AlAu2BaGa (P4/nmm, tetragonal) / r2SCAN / resistivity–mean free path product along the worst axis: 35.3 ×10⁻¹⁶ Ω m²
Ni5Sb(PO4)6 (R3) / r2SCAN+U / electron effective mass: 6.20 m₀